We ran MACE-MPA-0 (machine-learned potential) on the Sb$_\text{Pd}$ defect in PdAl$_{2}$ (space group Fm$\bar{3}$m) (1 in 16) and found that its ΔE$_{sub}$ is 1.96 eV. When a neutral Pt-on-Al antisite in PtCu3Al (space group R3m) (35-atom cell) is calculated with r²SCAN+SOC, the DOS within ~0.4 eV of E$_{F}$ is 0.354 states/eV per atom. We ran r²SCAN+D4 on the (10$\bar{1}$1) facet of SrLa$_{2}$ (space group P$\bar{3}$m1) (12.4 Å film) and found that its vacuum work function is 2.66 eV. We ran rev-vdW-DF2 on the Ge$_\text{Nb}^{0}$ defect in NbPtGe (space group P$\bar{6}$m2) (36-atom cell, from the pure elements) (remark: doubtful: it includes the strain energy of another functional's geometry) and found that its formation energy is 1.49 eV. When HfNb$_{11}$Mn$_{8}$Ru$_{4}$ (space group I4/mmm) is calculated with r2SCAN meta-GGA, the a-axis length is 6.181 Å and the c-axis lattice parameter is 18.63 Å. We ran AM05 on a neutral Sr interstitial in Sr4N2BrI (space group R-3m) (32-atom cell, from the pure elements) (remark: doubtful: it includes the strain energy of another functional's geometry) and found that its formation energy is 4.66 eV. When Mg$_{2}$TiAu$_{3}$ (space group P4/mmm) is calculated with DFT (PBEsol), the computed E$_{gap}$ is 0.00 eV. We ran DFT-LDA on a neutral Y vacancy (site 3 of 3) in SrY3Zn4 (space group P4/mmm) (32-atom cell, from the pure elements) (remark: doubtful: it includes the strain energy of another functional's geometry) and found that its formation energy is 2.38 eV. When a neutral K vacancy in K2CrOF5 (space group C2/c) (36-atom cell) is calculated with DFT (PBEsol), the cell spin magnetic moment is 3 μB and the largest on-site spin moment is 0.668 μB. We ran HSE06 hybrid DFT on WHfTiS$_{6}$ (space group P312) and found that its DOS within ~0.4 eV of E$_{F}$ is 0.141 states/eV per atom, its near-E$_{F}$ spin polarization is 82.88 % and its largest on-site spin moment is 1.373 μB. We ran DFT (PBEsol) on Sr$_{2}$Cu$_{3}$Al$_{6}$ (space group P31m) and found that its DOS within ~0.4 eV of E$_{F}$ is 0.452 states/eV per atom. We ran DFT (PBEsol) on the (101) facet of Ti$_{4}$NbGa$_{3}$ (space group I4/mcm) (9.0 Å film) and found that its ⟨d$_{NN}$⟩ is 2.613 Å, its geometric slab thickness excluding atomic radii is 7.617 Å and its shortest interatomic distance d$_{min}$ is 2.494 Å. When SrAg$_{2}$GaSn (space group Imm2) is calculated with r²SCAN+SOC, the DOS within ~0.2 eV of E$_{F}$ is 0.446 states/eV per atom. When Cd$_{3}$Hg$_{2}$Se$_{2}$S$_{3}$ (space group Imm2) is calculated with HSE06 hybrid DFT, the mixing enthalpy with respect to Imm2 Cd$_{3}$Hg$_{2}$Se$_{5}$ and Imm2 Cd$_{3}$Hg$_{2}$S$_{5}$ is 8.888 meV per atom. When the (010) facet of CuBSSe (space group Cc) (10.8 Å film) is calculated with HSE06 hybrid DFT, the ⟨d$_{NN}$⟩ is 2.045 Å, the geometric slab thickness excluding atomic radii is 10.26 Å and the shortest interatomic distance d$_{min}$ is 1.868 Å. When Mg4ZrZn5 (space group P4/mmm) is calculated with PET-OMat-S (machine-learned potential), the V/N is 18.0 Å³/atom. We ran r2SCAN meta-GGA on Sr2MgPt2Sn3 (space group Cm) and found that its DOS within ~0.4 eV of E$_{F}$ is 0.357 states/eV per atom. When the (101) surface of Ti4Nb3 (space group I4/mmm) (9.7 Å film) is calculated with r2SCAN meta-GGA, the DOS within ~0.2 eV of E$_{F}$ is 1.485 states/eV per atom. When a neutral Te vacancy (site 2 of 4) in MgCd6Se3Te4 (space group R3m) (42-atom cell) is calculated with r2SCAN meta-GGA, the computed largest eigenvalue gap in the neighborhood of the Fermi level is 0.969 eV and the computed HOMO-LUMO gap is 0.969 eV. We ran WC on SrNiGe$_{2}$ (space group Cmmm) (remark: doubtful: it includes the strain energy of another functional's geometry) and found that its enthalpy of formation is -0.56 eV atom⁻¹. We ran HSE06 hybrid DFT on the Te$_\text{In}$ defect in wurtzite indium antimonide (space group P6$_{3}$mc) (5.56% Te) (remark: doubtful) and found that its computed HOMO-LUMO gap is 0.111 eV and its cell spin magnetic moment is 1 μB. We ran DFT-LDA on a freestanding sheet of Ga$_{2}$SeS (space group R3m) (2 layers) (remark: doubtful) and found that its electron affinity (EA) is 3.93 eV. When the Ge$_\text{Sb}$ defect in Rb$_{2}$SbF$_{5}$ (rubidium pentafluoroantimonate) (space group Cmcm) (1 in 4) is calculated with DFT (PBEsol), the ΔE$_{sub}$ is 0.79 eV. We ran HSE06 hybrid DFT on AlGe$_{19}$Si$_{4}$ (space group P1) and found that its computed largest eigenvalue gap in the neighborhood of the Fermi level is 0.608 eV and its computed HOMO-LUMO gap is 0.000 eV. We ran r2SCAN meta-GGA on Cs3AuGe4 (space group Pmmn) and found that its enthalpy of formation is -0.35 eV atom⁻¹. When Ag$_{5}$In (space group P$\bar{6}$2m) is calculated with HSE06 hybrid DFT, the DOS within ~0.4 eV of E$_{F}$ is 0.246 states/eV per atom. We ran r²SCAN+D3(BJ)-ATM on the N$_\text{C}$ defect in Si$_{2}$C (disilicon carbide) (space group I4$_{1}$/amd) (1 in 10) and found that its DOS within ~0.4 eV of E$_{F}$ is 0.152 states/eV per atom. When the Vac$_\text{Ru}^{0}$ defect in V$_{3}$Ru (space group Fm$\bar{3}$m) (32-atom cell) is calculated with r²SCAN+SOC, the DOS within ~0.4 eV of E$_{F}$ is 0.892 states/eV per atom. When the (110) surface of HfTiAuCu (space group P4mm) (6.9 Å film) is calculated with r2SCAN meta-GGA, the DOS within ~0.2 eV of E$_{F}$ is 0.708 states/eV per atom. We ran vdW-DF3-opt2 on the (101) facet of AgCu$_{3}$ (space group P4/nmm) (8.0 Å film) (remark: doubtful: it includes the strain energy of another functional's geometry) and found that its E$_{surf}$ is 1.61 J/m^2. We ran r2SCAN meta-GGA on Zn$_{2}$Cr$_{3}$GaSe$_{8}$ (space group R$\bar{3}$m) (remark: not the ground state) and found that its largest on-site spin moment is 3.025 μB. We ran DFT-LDA on As substituting for O (site 3 of 4) in SrBi2O4 (space group C2/m) (1 in 16) and found that its cell spin magnetic moment is 1 μB and its largest on-site spin moment is 0.312 μB.